We ran rev-vdW-DF2 on CH2OH on the methylcyclopentadienyl-modified Ir(111) slab (initial MeCp surface density 1.9 per nm²) (1.61 nm² surface supercell) and found that its shortest bond from adsorbate C to surface Ir is 2.09 Å, its C-H bond length within the adsorbate is 1.10 Å, its C-O bond length within the adsorbate is 1.47 Å and its O-H bond length within the adsorbate is 0.98 Å.